## YSc3AlN5 (Imm2)
PBEsol results
average distance from Al to its 6 nearest neighbors: 2.196 angstrom

## Sb<sub>4</sub>SSe<sub>2</sub>Te<sub>3</sub> (Cm), 2D form, 3 layers
r²SCAN+D3(BJ) results
avg. NN distance r<sub>NN</sub>: 2.880 angstrom
height difference Δz between the highest and lowest atoms: 27.02 angstrom
mean layer spacing: 9.994 angstrom

## NiVSi(110) surface (F-43m), 3.8 Å film
PBEsol results
avg. NN distance r<sub>NN</sub>: 2.253 angstrom
height difference between the highest and lowest nuclei in the film: 1.956 angstrom
shortest interatomic distance: 2.213 angstrom

## AlSb(110) surface, 15.2 Å film
LDA results
EA: 4.55 eV
experiment: electron affinity = 3.65 eV (single crystal, (110) face, photoelectric threshold minus gap)

## ThCr2Si2-type Ru<sub>2</sub>BaAs<sub>2</sub>(101) surface, 11.9 Å film
PBE results
DOS near E<sub>F</sub> (about ±0.2 eV): 0.669 states/eV per atom

## Li2MnFeO4 (Pmm2), Mg substituting for Li (site 2 of 2), 25% Mg
r²SCAN+rVV10 results
DOS near E<sub>F</sub> (about ±0.4 eV): 0.359 states/eV per atom
spin polarisation of the electronic states near the Fermi level: -8.37 %
total magnetic moment per cell: 16.46 μB
maximum spin magnetic moment on a single atom: 3.890 μB

## Ga<sub>3</sub>In<sub>2</sub>AlAs<sub>6</sub> (P31m)
PBEsol results
highest Gamma-point phonon wavenumber of the calculated cell: 356.0 cm-1
energy of mixing ΔE<sub>mix</sub> (reference states: InGaAs<sub>2</sub> and AlGaAs<sub>2</sub>, both in space group P3m1): -4.113 meV atom⁻¹

## TiO<sub>2</sub>(11-20) surface (P6<sub>2</sub>22), 9.5 Å film
SevenNet-0 (machine-learned potential) results
surface energy σ: 0.68 J m⁻²
experiment: TiO2 (rutile, P42/mnm): mean surface energy = 2.2 J/m² (surface enthalpy)